Simulation summary

Calculations on ZnGaPS (R3m, rhombohedral) with DFT (r2SCAN) yield an IR intensity of the strongest mode of 426 km/mol per formula unit, a volume-normalized sum of all IR mode intensities of 15.51 km/mol per Å³, a strongest IR peak intensity normalized to the sum of all IR intensities of 34 % and an ω_max(Γ) without LO-TO splitting of 375 cm⁻¹.

With r2SCAN+rVV10, we obtain for CdZnSb2 (P2_12_12_1, orthorhombic) a K_0 of 52 GPa.

With r2SCAN+U+rVV10, we obtain for CaCoF6 (R-3, rhombohedral) (remark: the magnetic order is undecided) a maximum magnetic moment on an individual atom of 0.89 μ_B, a spontaneous magnetization of 0.12 T and an energy advantage of parallel spin alignment over the best alternative arrangement of 0.0 meV per magnetic atom.

Calculations on Ga2SeS (P-3m1, trigonal) with AMSET (on r2SCAN's bands) yield an electron mobility in the photodiode of 91.2 cm² V⁻¹ s⁻¹ and a μ_p in the photodiode of 82.1 cm² V⁻¹ s⁻¹.

With PBE0, we obtain for HfSnO4 (P2/c, monoclinic) a calculated lowest direct bandgap of 6.05 eV, a D_calc of 8.29 g/cm3 and an energy relative to the most stable decomposition products of 28 meV per atom.

With DFT (r2SCAN), we obtain for Li3TbTe3 (R-3, rhombohedral) a K_0 of 30 GPa.

Calculations on Ca3MoO6 (P2_1/c, monoclinic) with time-dependent r2SCAN yield a main peak position of the TDDFT energy-loss function of 36.4 eV.

With DFT (r2SCAN), we obtain for a (101)-oriented surface of Y2AlGe2Si (Pnma, orthorhombic) a specific surface energy of 0.90 J/m².

With Boltzmann equation in r2SCAN, we obtain for TiNb3O6 (R-3, rhombohedral) a proportion of κ_L due to wave-like phonon tunnelling at room temperature (Boltzmann equation, r2SCAN) of 2.76 %, a κ_ph anisotropy ratio (max/min, 300 K, r2SCAN-BTE) of 1.19, a smallest principal value of the lattice thermal conductivity tensor at room temperature from the Boltzmann transport equation with r²SCAN of 10.98 W m-1 K-1, a mean relative phonon linewidth at room temperature (r2SCAN) of 1.2 % and an avg. lattice thermal conductivity (LTC) at room temperature with the r2SCAN meta-GGA of 11.66 W m-1 K-1.

With hybrid DFT (HSE06), we obtain for Li4TiO4 (Cmcm) a formation enthalpy of -2.49 eV per atom.

With hybrid DFT (HSE06), we obtain for ZnInON (Pca2_1, orthorhombic) a calculated lowest direct bandgap of 1.34 eV.

Calculations on HgBeTe2 (I-42d, tetragonal) with r2SCAN+rVV10 yield an atomic volume of 27.8 Å^3/atom.